DFT results

PET-OMat-S (machine-learned potential) predicts that Y10PN [P2/m] ((001) in-plane biaxial strain of +3%, no out-of-plane cell relaxation) (remark: without LO-TO splitting) has a highest Γ-point phonon frequency of 349 1/cm.